At the HSE with 33% exact exchange level, lithium-doped CuGaSe2 with a dopant concentration of 10^19 cm⁻³, grown at 600 °C with anion and copper shares of 1 and 1 respectively shows an acceptor transition level relative to the VBM of 0.0408 eV. According to VASP (PBEsol with hybrid band edges), a sample of GaN with 10^17.9 Mg and 10^18.5 O dopant atoms per cubic centimeter that was grown at 900 °C (anion share 0.5, hydrogen pressure 10^0 bar) before annealing at 850 °C (remark: hydrogen from H2 or its compound with the anion, whichever gives it the lower chemical potential) has an acceptor transition level relative to the VBM of 0.529 eV. According to VASP (PBEsol), calcium-doped CuScO2 with a dopant concentration of 10^16 cm⁻³, grown at 1100 °C with anion and copper shares of 1 and 0.5 respectively has an acceptor transition level relative to the VBM of 0.256 eV. According to VASP (PBEsol with hybrid band edges), ZnO grown in a hydrogen ambient (10^0 bar, 700 °C, anion share 0.8) with Li at a doping level of 10^18 cm⁻³ (remark: hydrogen from H2 or its compound with the anion, whichever gives it the lower chemical potential) has an acceptor transition level relative to the VBM of 0.400 eV.